Computed values

rev-vdW-DF2 run on calcium ferrite-type CaAl₂O₄, (001) plane strained biaxially by +3% finished: calculated lowest direct bandgap = 5.041 eV
r2SCAN run on monoclinic ScCoTiSi₂ [C2/m] finished: lattice parameter a = 9.524 angstrom, b-axis lattice constant = 3.888 angstrom, c lattice constant = 9.187 angstrom, mass per unit volume = 4.665 g cm⁻³, average distance from each atom to its closest neighbor = 2.410 angstrom, lattice angle β of the conventional cell = 119.5 deg
r2SCAN run on tetragonal NbCo₂Al₃ [P4/mmm] finished: volume = 13.0 Å^3/atom
MS-PBEl run on tetragonal PtNiAl₂ [I4̄m2] finished: heat of formation = -0.84 eV atom⁻¹